Calculated properties

We ran DFT-r2SCAN on an O atom (neighbours Ga at 1.90 Å (which has 5 O), Ga at 2.01 Å (5 O), In at 2.10 Å (6 O), In at 2.33 Å (6 O)) in amorphous indium-gallium oxide (2:1 In:Ga) (defect-free, quenched sample 8) (remark: not checked against measurements; a learned potential made the glass) and found that its initial-state O 1s core-level shift (CLS) from the mean O binding energy in the defect-free film is 0.37 eV. We ran DFT-r2SCAN on a Zn atom (neighbours O at 1.94, 1.96 and 2.02 Å; H at 1.73 Å; nearest metal Zn at 2.89 Å; 1.73 Å from the defect) at an O vacancy holding two H (charge +2; as one H on metal and a hydroxyl; the missing O was bonded to 4 Zn; nearest metals Zn at 1.9 Å, Zn at 2.0 Å, Zn at 2.4 Å, Zn at 2.7 Å and Zn at 3.5 Å) in amorphous gallium-zinc oxide (1:5 Ga:Zn) (remark: such values missed their lab check; a learned potential made the glass) and found that its ⁶⁷Zn NQCC (C_Q) is -10.9 MHz and its EFG asymmetry parameter η is 0.59. We ran DFT-HSE06 on Mn at an interstitial site in zinc-blende Si0.5Ge0.5 (an ordered alloy, charge +2, spin 5/2, about Td symmetry, nucleus: Ge with 4 Si at 2.40 Å, 4.91 Å from the atom with the most spin, mean of 4 alike) and found that its Voronoi atomic spin population ρ is 0.018 electrons, its s contribution to the site's PAW-sphere spin magnetisation is 0.002 electrons, its local p-channel spin population (PAW-sphere projection) is 0.010 electrons and its d contribution to the site's PAW-sphere spin magnetisation is 0.001 electrons. We ran HSE06 on r2SCAN geometries on an O atom (bonded to 3 In and 1 Ga; 3.69 Å from the defect) at interstitial H (charge +1; as a hydroxyl; nearest metals Ga at 2.3 Å, In at 2.4 Å, In at 2.6 Å, Ga at 2.7 Å and In at 2.9 Å) in amorphous indium-gallium oxide (1:2 In:Ga) (remark: such values missed their lab check; a learned potential made the glass) and found that its ¹⁷O C_Q is 1.42 MHz.